| Compound | Symmetry | Case | Functional | Remark | Result |
|---|---|---|---|---|---|
| tetragonal Ni5Cu | P4/mmm, tetragonal | (110) surface, 5.2 Å film | r2SCAN+rVV10 | - | DOS near EF (about ±0.2 eV) 1.198 states/eV per atom; spin polarisation of the electronic states near the Fermi level -76.35 %; max. atomic spin moment ms 0.901 Bohr magnetons |
| trigonal PdAuNiSn2 | P3m1, trigonal | (11-20) surface, 6.6 Å film | DFT (LDA) | - | theoretical Eg 0.00 eV |
| orthorhombic Ca2Zn3Ga4Si | C222, orthorhombic | - | DFT-r2SCAN | - | DOS near EF (about ±0.4 eV) 0.231 states/eV per atom |
| trigonal Ti6Pb2O | P-3m1, trigonal | (10-10) surface, 10.3 Å film | DFT-r2SCAN | - | mean nearest-neighbour distance 2.283 Å; slab thickness between the outermost nuclei 8.908 Å; minimum atomic pair distance r_min 2.014 Å |
| monoclinic Pd8AgGa2 | C2/m, monoclinic | (110) surface, 11.4 Å film | DFT-HSE06 | - | theoretical Eg 0.00 eV |
| monoclinic In2GaTeSe2 | Cm, monoclinic | - | PET-OMat-S+D3(BJ) (machine-learned potential) | - | formation energy -0.42 eV per atom |
| triclinic Sc2Hf2N3 | P-1, triclinic | C_i^{0} center, 28-atom cell | HISS | - | DOS near EF (about ±0.4 eV) 0.229 states/eV per atom |
| orthorhombic TiIrGe | Pnma, orthorhombic | (010) surface, 7.9 Å film | r2SCAN+rVV10 | doubtful: it includes the strain energy of another functional's geometry | surface energy γ 2.27 J/m² |
| Sc4GeS3 | - | (100)-oriented film, about 8 Å thick, with Ce for the outermost Sc | DFT-PBEsol | doubtful | max. atomic spin moment ms 0.281 Bohr magnetons |
| ScPtGe | Pnma | neutral Pt-on-Ge antisite, 24-atom cell | DFT-r2SCAN | - | mean radial shift ⟨Δr⟩ of the defect's first neighbours (negative if inward) -0.011 Å; maximum atomic displacement in the host lattice 0.176 Å |
| tetragonal WRh2 | I41/amd, tetragonal | (101) surface, 7.6 Å film | BEEF-vdW | - | WF 4.78 eV |
| orthorhombic YWB4 | Pbam, orthorhombic | (010) surface, 11.6 Å film | N12-SX | - | theoretical Eg 0.00 eV |
| monoclinic HfW2TiSi4 | Pm, monoclinic | Sb_Si center (site 1 of 4), 1 in 16 | DFT-HSE06 | - | DOS near EF (about ±0.4 eV) 0.236 states/eV per atom |
| orthorhombic Y5Ga2Sn | Fmmm, orthorhombic | V_Y^{0} center (14-fold site), 32-atom cell, from the pure elements | SevenNet-0 (machine-learned potential) | - | formation energy 1.32 eV |
| monoclinic Zr4Zn2S | C2/m, monoclinic | (100) surface, 13.3 Å film | vdW-DF3-opt2 | - | DOS near EF (about ±0.2 eV) 1.180 states/eV per atom |
| trigonal KRuTeO6 | P312, trigonal | (11-20) surface, 7.8 Å film | DFT-HSE06 | not the ground state | surface energy γ 0.50 J/m² |
| tetragonal Cu8O7 | I-4m2, tetragonal | V_O^{0} center (site 5 of 5), 30-atom cell | DFT-PBEsol | doubtful: it relaxed to a cell whose proportions differ from the given one's by over 8% | DOS near EF (about ±0.4 eV) 0.566 states/eV per atom; total spin moment ms of the cell 0.000 Bohr magnetons; max. atomic spin moment ms 0.000 Bohr magnetons |
| hexagonal Y8CoIn3 | P63mc, hexagonal | V_Y^{0} center (site 2 of 4), 24-atom cell, from the pure elements | DFT-r2SCAN | - | formation energy 2.29 eV |
| orthorhombic LiCNS | Pnma, orthorhombic | (010) surface, 9.1 Å film | DFT-HSE06 | - | surface energy γ 0.09 J/m² |
| orthorhombic Ti2V2ZnAlC2 | Imm2, orthorhombic | - | DFT (LDA) | doubtful: it includes the strain energy of another functional's geometry | formation energy -0.60 eV per atom |
| U2CrN3 | Immm | (010) surface, 3.7 Å film | DFT (LDA) | - | DOS near EF (about ±0.2 eV) 1.684 states/eV per atom; spin polarisation of the electronic states near the Fermi level 44.12 %; max. atomic spin moment ms 2.097 Bohr magnetons |
| monoclinic ordered Si1.5Ge0.5C | P2, monoclinic | Bi_Ge center, 1 in 4 | optB88-vdW | - | DOS near EF (about ±0.4 eV) 0.084 states/eV per atom |
| Ti4As3 | I-43d | - | HISS | - | DOS near EF (about ±0.4 eV) 0.590 states/eV per atom |
| BSe | R-3m | - | HSE06+D3(BJ) | - | threshold energy for strong absorption (10 per micrometer) 4.186 eV; reflectivity at 589 nm 20.86 %; index of refraction at 589 nm 2.682; imaginary refractive index (589 nm) 0.000; index of refraction at 193 nm 3.803; imaginary refractive index (193 nm) 1.778 |
| orthorhombic Sr2NiRu3Ge4 | C222, orthorhombic | - | MACE-MPA-0 (machine-learned potential) | - | compression modulus 78 GPa |
| Mg3Sc3Rh2 | P-62m | - | DFT-PBEsol | - | DOS near EF (about ±0.4 eV) 0.744 states/eV per atom |
| Ti2CrAg | P4/mmm | - | DFT-r2SCAN | - | a-axis lattice constant 3.056 Å; c lattice constant 6.613 Å; density 6.872 g/cm^3; mean nearest-neighbour distance 2.652 Å; minimum atomic pair distance r_min 2.576 Å |
| hexagonal ordered Hf0.5Zr0.5B2 | P6/mmm, hexagonal | Na_Zr center, 1 in 4 | SCAN+rVV10 | - | DOS near EF (about ±0.4 eV) 0.134 states/eV per atom |
| trigonal InSiTe3 | P-31m, trigonal | 2D form, 1 layer | r2SCAN+D4 | - | theoretical minimum direct band gap 1.187 eV |
| monoclinic Hf8Zr2C7N | Cc, monoclinic | far pair | DFT-r2SCAN | - | d_min(N–N) 5.694 Å |
| Sc2AsSb | P4/mmm | (110) surface, 8.4 Å film | DFT-PBEsol | - | surface energy γ 0.66 J/m² |
| Rh2As2TeSe | P21 | - | DFT-HSE06 | - | mean bond length at the Te site for 4-fold coordination 2.577 Å; mean bond length at the Se site for 4-fold coordination 2.525 Å |